Compound, Case, Method, Remark, Result
clean tungsten (110) surface, "reaction C4H10N* → C4H9N + H* at a full inhibitor layer of butylamine (bound by BuNH2 → C4H10N* + ½ H2; 6.1 per nm²), surface cell area 1.48 nm²", optB88-vdW//r2SCAN+rVV10, r2SCAN+rVV10 missed its lab check on layers' densities and losses, barrier height 1.10 eV; reaction energy with products adsorbed 0.53 eV; reaction energy after desorption of the gaseous product 1.79 eV; ΔE_des (gaseous product) 1.26 eV
unpassivated Si(100) p(2×2) surface with buckled dimers, "reaction Hf(NEtMe)4 → Hf(NEtMe)3* + NEtMe* (dissociative adsorption), 1.18 nm² supercell", r2SCAN+rVV10, this method missed its lab check on barriers; a higher saddle may lie on the way; a lower path may exist; crowded by its periodic images; the saddle may be that of another motion, Ea from the adsorbed state 1.85 eV; saddle-point energy relative to the separated reactants -2.34 eV
α-cristobalite SiO2(101) with 4.9 single silanols per nm², "etch step (*O)SiF3 + CHF3(g) → *OCHF2 + SiF4(g) (CHF3 breaking the last Si-O back bond; once the site has reacted with 2 HF), 1.63 nm² cell", r2SCAN+rVV10, this method missed its lab check on barriers, "Ea (from the adsorbed state) 2.47 eV; relative TS energy (separated reactants = 0) 2.09 eV; reverse barrier from the adsorbed products 2.64 eV; overall energy barrier (largest increase from any state to a subsequent one, including desorption) 2.47 eV"
"β-Si3N4 (0001) surface with NH2 and NH densities of 6.0 and 6.0 nm⁻², respectively", "reaction N-H* + SiMe3Cl → N-SiMe2Cl* + CH4 (first ligand exchange), 1.50 nm² supercell", HSE06-D3(BJ)//r2SCAN+rVV10, r2SCAN+rVV10 missed its lab check on barriers; a higher saddle may lie on the way, Ea from the adsorbed state 2.22 eV; saddle-point energy relative to the separated reactants 1.71 eV; reverse barrier from the adsorbed products 3.07 eV; overall energy barrier including desorption (largest rise from any state to a later one) 2.22 eV
clean molybdenum (110) surface, "reaction Mo(PhEt)2 → Mo(PhEt)* + PhEt* (Mo(PhEt)2 = bis(ethylbenzene)molybdenum) at a full inhibitor layer of aniline (bound by aniline → C6H6N* + ½ H2; 2.6 per nm²), surface cell area 1.54 nm²", optB88-vdW//r2SCAN+rVV10, "not checked against measurements; from a constrained structure, not a true saddle; its electronic state is in doubt; the inhibitors move aside, over an unknown barrier", activation barrier relative to the adsorbed state 6.21 eV
OH-terminated amorphous Al2O3 (7.2 OH nm⁻²), "reaction CH3S* + H* → MeSH at a full inhibitor layer of methanethiol (bound by MeSH + OH* → CH3S* + H2O; 4.5 per nm²), surface cell area 1.11 nm²", r2SCAN+rVV10, this method missed its lab check on layers' densities and losses; an unconfirmed saddle; one patch of a glass that a learned potential made; the slab has a lower form, barrier height 0.96 eV
"hydroxylated wurtzite ZnO(0001), with 5.6 bridging OH per nm²", "reaction O-H* + O-GaEt2* → (O)2GaEt* + C2H6 (later ligand exchange; following O-H* + GaEt3 → O-GaEt2* + C2H6; the grafted Ga is bonded to one O and one OH of the surface), 1.08 nm² cell", ωB97M-V//r2SCAN+rVV10, r2SCAN+rVV10 missed its lab check on barriers; may be largely strain; the polar slab has an unscreened field, forward activation energy 1.56 eV; reverse barrier from the adsorbed products 1.02 eV
"clean silicon-terminated germanium (001) surface, 2×1", "reaction Si2H6(g) → SiH3* + SiH3* (dissociative adsorption; the two halves go to the two atoms of one dimer) at whichever two nearby dimer atoms give the lowest path (bare Si and bare Si), 2.56 nm² supercell", HSE06-D3(BJ)//r2SCAN+rVV10, r2SCAN+rVV10 missed its lab check on barriers; a lower path may exist, "Ea from the adsorbed state 0.73 eV; saddle-point energy relative to the separated reactants -0.06 eV; barrier for the reverse reaction 2.67 eV; overall reaction barrier, maximum energy rise from any state to a subsequent state 0.73 eV"
otherwise H-passivated Ge(110) surface, "reaction SiH2I2(g) → SiH2I* + I* (dissociative adsorption) at two bonded surface atoms (bare Ge and bare Ge), 1.36 nm² supercell", RPBE//r2SCAN+rVV10, r2SCAN+rVV10 missed its lab check on barriers, "Ea from the adsorbed state 0.23 eV; saddle-point energy relative to the separated reactants 0.44 eV; barrier for the reverse reaction 1.20 eV; overall reaction barrier, maximum energy rise from any state to a subsequent state 0.44 eV"
"hydroxylated monoclinic HfO2(-111), with 2.3 terminal OH and 2.3 bridging OH per nm²", "reaction O-H* + SiCl4 → O-SiCl3* + HCl (first ligand exchange), 1.31 nm² cell", HSE06-D3(BJ)//r2SCAN+rVV10, r2SCAN+rVV10 missed its lab check on barriers; a higher saddle may lie on the way; no saddle was found, activation barrier from the start of the path 1.52 eV
(100) HfF4, "ligand transfer F* + SiCl2(CH3)2 → Cl* + SiFCl(CH3)2, which hands Cl to a top Hf atom (originally bonded to 6 F), 1.52 nm² supercell", RPBE//r2SCAN+rVV10, r2SCAN+rVV10 missed its lab check on barriers, Ea from the adsorbed state 0.87 eV; transition-state energy vs. reactants at infinite separation 1.23 eV; reverse barrier from the adsorbed products 0.88 eV; overall barrier including desorption (largest rise from any state to a later one) 1.23 eV
TiN(111) with θ(O) = 1 at the next N sites and θ(H) = 1/3 on top of the O, "reaction O-H* + MoF6 → O-MoF5* + HF, surface cell area 0.93 nm²", RPBE//r2SCAN+rVV10, r2SCAN+rVV10 missed its lab check on barriers; includes a rearrangement of the surface, activation barrier relative to the adsorbed state 1.77 eV
clean copper (110) surface, "reaction H2 → H* + H*, surface cell area 1.08 nm²", rev-vdW-DF2//r2SCAN+rVV10, r2SCAN+rVV10 missed its lab check on barriers, activation barrier relative to the adsorbed state 0.52 eV; ETS − E(separated reactants) 0.49 eV
"hydroxylated monoclinic ZrO2(-111), with 4.5 bridging OH per nm²", "reaction RuCp2 → Ru(C5H5)* + C5H5* (RuCp2 = bis(cyclopentadienyl)ruthenium), 1.33 nm² cell", HSE06-D3(BJ)//r2SCAN+rVV10, r2SCAN+rVV10 missed its lab check on barriers; the saddle may be that of another motion, activation barrier relative to the adsorbed state 2.29 eV; ETS − E(separated reactants) 1.22 eV
"amorphous Si2N2O terminated with 1.7 NH2, 3.4 OH and 3.4 NH groups per nm²", "etch step (*O)SiF3 + HF(g) → *OH + SiF4(g) (HF breaking the last Si-O back bond; once the site has reacted with 2 HF; the site also has a dative bond to *NH2), at the Si that starts bonded to F at 1.64, F at 1.64, F at 1.67, N at 1.75 and O at 1.77 Å, whose 1.77 Å bond breaks, 1.18 nm² cell", HSE06-D3(BJ)//r2SCAN+rVV10, "r2SCAN+rVV10 missed its lab check on barriers; a higher saddle may lie on the way; its edge-sharing tetrahedra may be unusually reactive; one patch of a glass that a learned potential made; one site of one small amorphous model; the reference surface relaxed to a lower form; the saddle covers only a later part of the step; the surface is metastable, as it has a lower form", Ea (from the adsorbed state) 1.88 eV; relative TS energy (separated reactants = 0) 1.21 eV
Cu2O(100) with 5.6 bridging OH per nm² (a model of copper's native oxide), "reaction Ru(chd)(CO)3 → C9H7O3Ru* + H* (by C-H scission; Ru(chd)(CO)3 = tricarbonyl(1,3-cyclohexadiene)ruthenium), 1.43 nm² cell", r2SCAN+rVV10, this method missed its lab check on barriers; a lower path may exist, activation barrier relative to the adsorbed state 1.87 eV; ETS − E(separated reactants) 1.08 eV